Simulation summary

- Si4GeSn3 [Cm], -3% uniaxial strain along [100], other dimensions held: r2SCAN meta-GGA lowest optical phonon at the zone centre (negative if imaginary) 58.58 cm⁻¹
- AlMn₂Pb [I4mm, tetragonal]: HSE12s (remark: doubtful: differences from other cells or methods may come from unequal k-meshes, smearings or other settings) lowest optical phonon at the zone centre (negative if imaginary) 70.78 cm⁻¹